DFT results

LDA gives rhombohedral ordered Al0.5In0.5P0.5As0.5 (R3m, No. 160) (-0.8% biaxial strain in the (11-20) plane) a V/N of 23.3 A^3/atom.
r²SCAN+D3(BJ) predicts that monoclinic ordered MoSSe0.25Te0.75 (Pm, No. 6) (-0.5% biaxial strain in the (001) plane) has a V/N of 21.3 A^3/atom.
optB88-vdW gives monoclinic ordered Sc0.75Al0.25N (Cm, No. 8) a V/N of 12.7 A^3/atom.
MACE-MPA-0 (machine-learned potential) predicts that orthorhombic CoNi2Si6 (Immm, No. 71) has a V/N of 13.2 A^3/atom.